First-principles data

At the optB88-vdW//rev-vdW-DF2 level, the reaction cyclo[C(CH3)(SiCl2)CHCHCHCH]* → cyclo[C(CH3)(SiCl)CHCHCHCH]* + Cl* on Si-terminated HfSi(210) (axes b < c < a) (remark: the same calculation in rev-vdW-DF2 missed its lab check; the top lies below the separated reactants or products) shows an activation barrier relative to the adsorbed reactant of -0.08 eV.
According to r2SCAN+rVV10//rev-vdW-DF2, cyclo[C(O)CCH2CHCHCCHCH]* + * → cyclo[C(O)CCHCHCHCCHCH]* + H* over Rh(100) (remark: the same calculation in rev-vdW-DF2 missed its lab check) has an activation barrier relative to the adsorbed reactant of 0.81 eV.